DFT results

Al centre with 3 CH3CH(CH2)CH3 groups adsorbed at the Al/Co-terminated (110) face of CoAl | rev-vdW-DF2 (remark: some starts fell apart, so it may be short-lived) | shortest bond from adsorbate Al to surface Co: 2.62 Å | shortest bond from adsorbate Al to surface Al: 2.78 Å | shortest bond from adsorbate C to surface Co: 2.35 Å | shortest bond from adsorbate H to surface Co: 1.73 Å | longest Al-C bond length within the adsorbate: 2.07 Å | longest C-C bond length within the adsorbate: 1.55 Å
Al(Me-amd) adsorbed on Co(0001), Me-amd: N,N'-dimethylacetamidinate | rev-vdW-DF2 | shortest bond from adsorbate Al to surface Co: 2.37 Å | Al-N bond length within the adsorbate: 1.93 Å | longest C-N bond length within the adsorbate: 1.44 Å | Al-C bond length within the adsorbate: 2.35 Å | C-C bond length within the adsorbate: 1.49 Å